First-principles data

Formula & Symmetry & Theory & Remark & net spin moment [μB per atom] \\
\hline
BaSr5As3 & Cm & DFT (r2SCAN) & the magnetic order is undecided & 0.3 \\
PtSc2S4 & P21/c & r²SCAN+rVV10 & - & 0.0 \\